Simulation summary

1. yttrium monoaluminate perovskite, +2% (100) biaxial strain: LMBJ (remark: doubtful) hole effective mass (harmonic mean over directions) 1.232 mₑ
2. Mg5Hf3 (I4/mmm, #139): MACE-MPA-0 (machine-learned potential) lowest zone-centre optic mode frequency (negative when imaginary) 76.19 cm^-1
3. WFeNi6 (P4/mmm), at 5 GPa: PBEsol D(E) averaged from about 0.2 eV below to about 0.2 eV above E_F 1.198 states/eV per atom, spin polarization near the Fermi level -41.03 %, maximum local spin moment 2.911 μB, E_MAE (easy axis > 0) 0.066 meV/atom, magnetocrystalline anisotropy constant K (K > 0 for an easy axis) 0.967 MJ/m³, orbital part of the moment on the most strongly magnetic element 0.070 μB
4. RbKCu4Cl4I2 (Pm, #6): PBEsol (remark: doubtful) hole effective mass (harmonic mean over directions) 2.390 mₑ
5. RuPdSi4 (R-3m, #166): r2SCAN+rVV10 calculated bandgap energy 0.0 eV
6. PtPd3Fe4 (I4/mmm): PBEsol mass density 11.58 g/cm3, mean nearest-neighbor separation 2.643 Å, a 3.777 Å, c-axis lattice parameter 14.83 Å, Fe-site bond length averaged over the 12 nearest neighbours 2.655 Å
7. monoclinic niobium(IV) telluride: optB88-vdW (remark: doubtful: it includes the strain energy of another functional's geometry) heat of formation -0.5 eV/atom
8. Hf3Zr2MnGaSb2 (Amm2, #38), spin-paired calculation: r2SCAN D(E) averaged from about 0.4 eV below to about 0.4 eV above E_F 0.826 states/eV per atom, energy difference ΔE with respect to the ferromagnetically initialised state 2110 meV per Mn atom
9. FeWS2Se2 (C2/m, #12), constrained to the SnWS2Se2 lattice: HSE06 calculated bandgap energy 0.0 eV
10. Ag2Li2TiS4 (I-42m), -1% uniaxial strain along [001]: HSE06 a 5.937 Å, c-axis lattice parameter 10.84 Å, mass density 3.528 g/cm3, mean nearest-neighbor separation 2.371 Å, minimum first-shell distance around Ti 2.255 Å, maximum distance from Ti to its first-shell neighbors 2.255 Å
11. YLuCl2Br4 (C2, #5), +1.5% (001) biaxial strain: HSE06+D3 a 7.203 Å, lattice parameter b 12.13 Å, c-axis lattice parameter 6.953 Å, mass density 3.790 g/cm3, mean nearest-neighbor separation 2.692 Å, minimum first-shell distance around Y 2.649 Å
12. CuGeSiP3 (Cm, #8): MS-B86bl D(E) averaged from about 0.4 eV below to about 0.4 eV above E_F 0.169 states/eV per atom
13. Ti2MoTe6 (C2/m, #12): r2SCAN+rVV10 calculated bandgap energy 0.0 eV
14. C6H7NO3 (P21/m): HSE06+D3 (remark: doubtful) hole effective mass (harmonic mean over directions) 2.728 mₑ
15. CrV2NbN4 (R3m, #160): MACE-MPA-0 (machine-learned potential) atomic volume 9 Å³ per atom
16. Mg2GeSn3O6 (Cm, #8): HSE06 (remark: doubtful) electron effective mass 0.52 mₑ